DFT results

r2SCAN gives Ge3S4Sr (Pm) (temperature: 300 K) a cubic-to-harmonic force ratio in percent at classical thermal displacements of 20, a percent of heat-carrying phonon scattering due to four-phonon processes of 12 and a Wigner coherence term as a percentage of total κL of 9.